First-principles data

| Crystal | Symmetry | System | expt. | Method | Remark | Result |
|---|---|---|---|---|---|---|
| TaHf4C2N3 | R-3m | +0.8% biaxial strain in the (0001) plane | - | LDA | - | electronic DOS in a window of about ±0.2 eV centered on the Fermi energy 0.279 states/eV per atom; strain energy per atom 2.371 meV atom⁻¹; average in-plane normal stress (+ tensile, − compressive) 4.281 GPa |
| orthorhombic NiCoSi2 | Pmn2_1 | - | - | PBEsol | - | electronic DOS in a window of about ±0.2 eV centered on the Fermi energy 0.315 states/eV per atom |
| fluorite-type nickel disilicide | - | - | - | optB88-vdW | - | electronic DOS in a window of about ±0.2 eV centered on the Fermi energy 0.302 states/eV per atom; average Fermi velocity 7.124 10⁵ m/s; isotropic shear modulus μ (Hill approximation) 44.42 GPa; polycrystalline Young's modulus (Hill) 119.8 GPa; C11 169.0 GPa; C12 113.9 GPa |
| Ir6GeAs | R-3m | - | - | PBE | - | electronic DOS in a window of about ±0.2 eV centered on the Fermi energy 0.800 states/eV per atom |
| Al2Cu | I4/mcm | at 9 GPa | - | PBEsol | - | electronic DOS in a window of about ±0.2 eV centered on the Fermi energy 0.325 states/eV per atom; enthalpy with the I4/mmm phase taken as zero -63.11 meV atom⁻¹ |
| hexagonal nickel monoselenide | P6_3mc | - | - | rev-vdW-DF2 | - | electronic DOS in a window of about ±0.2 eV centered on the Fermi energy 1.101 states/eV per atom; average Fermi velocity 3.725 10⁵ m/s; energy relative to the R3m phase 144.9 meV atom⁻¹ |
| monoclinic Nb3Ta2N5 | C2/m | at a pressure of 4 GPa | - | r2SCAN | - | electronic DOS in a window of about ±0.2 eV centered on the Fermi energy 0.334 states/eV per atom |
| fcc nickel | - | - | shear modulus = 76 GPa (fcc), Young's modulus = 214 GPa (fcc), C11 = 245 GPa (single crystal, 300 K) | optB86b-vdW | - | electronic DOS in a window of about ±0.2 eV centered on the Fermi energy 1.674 states/eV per atom; average Fermi velocity 2.778 10⁵ m/s; spin polarization near the Fermi level -79.52 %; isotropic shear modulus μ (Hill approximation) 97.29 GPa; polycrystalline Young's modulus (Hill) 253.1 GPa; C11 291.6 GPa |
| trigonal Al2YGe2 | P-3m1 | - | - | revTPSS | - | electronic DOS in a window of about ±0.2 eV centered on the Fermi energy 0.305 states/eV per atom |
| Pt3Pd3GeSi2 | Amm2 | +2.4% biaxial strain in the (001) plane | - | revPBE | - | electronic DOS in a window of about ±0.2 eV centered on the Fermi energy 0.202 states/eV per atom |
| rhombohedral Ga2TeSe | R-3m | ε_biax = +1% in the (11-20) plane | - | PBEsol | - | electronic DOS in a window of about ±0.2 eV centered on the Fermi energy 0.408 states/eV per atom; strain energy per atom 1.340 meV atom⁻¹; average in-plane normal stress (+ tensile, − compressive) 1.059 GPa |
| MoNbSe3Te | - | 2D form | - | PBEsol | - | electronic DOS in a window of about ±0.2 eV centered on the Fermi energy 0.739 states/eV per atom |
| orthorhombic cobalt monoboride | Pnma | biaxially strained by +1.6% in the (001) plane, cell otherwise fixed | - | LDA | doubtful | electronic DOS in a window of about ±0.2 eV centered on the Fermi energy 0.186 states/eV per atom |
| rutile ruthenia | - | ε_biax = +2% in the (001) plane | - | PBEsol | - | electronic DOS in a window of about ±0.2 eV centered on the Fermi energy 0.664 states/eV per atom; strain energy per atom 9.967 meV atom⁻¹; average in-plane normal stress (+ tensile, − compressive) 7.572 GPa |
| rhombohedral NbHfCN | R3m | -1% [0001] uniaxial strain | - | PBEsol | - | electronic DOS in a window of about ±0.2 eV centered on the Fermi energy 0.325 states/eV per atom; average Fermi velocity 6.854 10⁵ m/s; strain energy per atom 1.340 meV atom⁻¹; stress along the uniaxial loading direction (positive for tension) -3.825 GPa |
| rhombohedral PbSiGe2 | R3m | -2% [1-100] uniaxial strain | - | PW91 | - | electronic DOS in a window of about ±0.2 eV centered on the Fermi energy 0.162 states/eV per atom; average Fermi velocity 6.372 10⁵ m/s; strain energy per atom 2.333 meV atom⁻¹; stress along the uniaxial loading direction (positive for tension) -1.365 GPa |
| rhombohedral Sn2Ag3Co3 | R3m | nonmagnetic calculation | - | r2SCAN | - | electronic DOS in a window of about ±0.2 eV centered on the Fermi energy 1.011 states/eV per atom |
| FeNiB | Ima2 | - | - | PBE | - | electronic DOS in a window of about ±0.2 eV centered on the Fermi energy 0.750 states/eV per atom; spin polarization near the Fermi level -48.78 %; maximum atom-resolved spin moment 2.129 μB |
| MnCoPd3Pt3 | Pmm2 | +6.75% shear strain between [010] and [100] | - | LDA | - | electronic DOS in a window of about ±0.2 eV centered on the Fermi energy 1.320 states/eV per atom; spin polarization near the Fermi level -38.29 %; maximum atom-resolved spin moment 3.729 μB |
| Hf2TiVN4 | Cmmm | -1% biaxial strain in the (001) plane | - | SCAN | doubtful | electronic DOS in a window of about ±0.2 eV centered on the Fermi energy 0.248 states/eV per atom; spin polarization near the Fermi level -57.76 %; maximum atom-resolved spin moment 2.070 μB; strain energy per atom 4.027 meV atom⁻¹; average in-plane normal stress (+ tensile, − compressive) -5.974 GPa |
| trigonal Al3NPSb | P3m1 | -1.5% [11-20] uniaxial strain | - | PBEsol | - | electronic DOS in a window of about ±0.2 eV centered on the Fermi energy 0.282 states/eV per atom; strain energy per atom 0.975 meV atom⁻¹; stress along the uniaxial loading direction (positive for tension) -0.998 GPa |
| ZrRu3C | Pm-3m | at 6 GPa | - | PBEsol | - | electronic DOS in a window of about ±0.2 eV centered on the Fermi energy 0.282 states/eV per atom |
| trigonal cobalt dinitride | P-3m1 | in the unit cell of CoO2 | - | LDA | - | electronic DOS in a window of about ±0.2 eV centered on the Fermi energy 1.105 states/eV per atom; average Fermi velocity 2.818 10⁵ m/s |
| monoclinic Al3Ag | C2/m | initial structure: P-1 | - | WC | - | electronic DOS in a window of about ±0.2 eV centered on the Fermi energy 0.365 states/eV per atom |